Simulation summary

compound, symmetry, method, volume per atom [Å^3/atom]
Sc₂GaAlSe₆, R3, MACE-MPA-0 (machine-learned potential), 23.6